Cr on Sn's site in rutile SnO2 [P42/mnm] (charge +2, spin 1, about C2v symmetry, nucleus: Sn with 6 O at 2.02 to 2.21 Å, 4.08 Å from the atom with the most spin, mean of 2 alike) was studied in PBEsol on HSE06 geometries (remark: the isotropic part lacks core polarization), where its isotropic ¹¹⁹Sn hyperfine coupling constant A_iso equals 75.9 MHz and its ¹¹⁹Sn dipolar hyperfine coupling T (A∥ = a_iso + 2T) equals 2.09 MHz.